First-principles data

1. pyrite-type SnO2 [Pa-3], -2% biaxial strain in the (111) plane: rigid-ion Morse (force field) strain-induced change in total energy 12.75 meV atom⁻¹, mean in-plane stress (negative in compression) -9.547 GPa
2. CN3Ti4 [Cmmm], +2% biaxial strain in the (001) plane, other dimensions held: CHGNet 0.3.0 (machine-learned potential) strain-induced change in total energy 14.02 meV atom⁻¹, mean in-plane stress (negative in compression) 10.50 GPa